Simulation summary

We ran r2SCAN+rVV10 on a free-standing (001) film of 6 cation layers cut from tetragonal (P42/nmc) HfO2 (indexed on a 3.6 × 3.6 × 5.2 Å cell, with 2 × (O added as a peroxide) on each face per 25 Å² cell) (remark: not checked against measurements; it may have no barrier to the lower form; only metastable) and found that its interlayer spacing between cation layers 1 and 2 (numbered from the surface with the higher vacuum level) is 2.628 Å, its interlayer spacing between cation layers 2 and 3 (numbered from the surface with the higher vacuum level) is 2.602 Å, its interlayer spacing between cation layers 3 and 4 (numbered from the surface with the higher vacuum level) is 2.586 Å, its interlayer spacing between cation layers 4 and 5 (numbered from the surface with the higher vacuum level) is 2.584 Å and its interlayer spacing between cation layers 5 and 6 (numbered from the surface with the higher vacuum level) is 2.573 Å. When a free-standing (111) film of 5 cation layers cut from polar orthorhombic (Pca21) Hf0.5Zr0.5O2 (polar axis c, Hf and Zr in alternate planes, in-plane lattice relaxed, with areas as cut, bare) is calculated with r2SCAN+rVV10 (remark: not checked against measurements), the interplanar spacing of cation planes 1 and 2, indexed from the surface the polarization points toward is 2.990 Å, the interplanar spacing of cation planes 2 and 3, indexed from the surface the polarization points toward is 3.000 Å, the interplanar spacing of cation planes 3 and 4, indexed from the surface the polarization points toward is 3.000 Å and the interplanar spacing of cation planes 4 and 5, indexed from the surface the polarization points toward is 2.989 Å. When a slab model of the orthorhombic Pca21 ZrO₂ (101) surface (free-standing, 8 cation layers) (P ∥ c, F⁻(ads) on the P+ face and substitutional F_O on the P− face, 1 of each per 37 Å² cell) is calculated with r2SCAN+rVV10 (remark: not checked against measurements), the interplanar spacing of cation planes 1 and 2, indexed from the surface the polarization points toward is 1.674 Å, the interplanar spacing of cation planes 2 and 3, indexed from the surface the polarization points toward is 1.838 Å, the interplanar spacing of cation planes 3 and 4, indexed from the surface the polarization points toward is 1.832 Å, the interplanar spacing of cation planes 4 and 5, indexed from the surface the polarization points toward is 1.837 Å, the interplanar spacing of cation planes 5 and 6, indexed from the surface the polarization points toward is 1.794 Å and the interplanar spacing of cation planes 6 and 7, indexed from the surface the polarization points toward is 1.934 Å.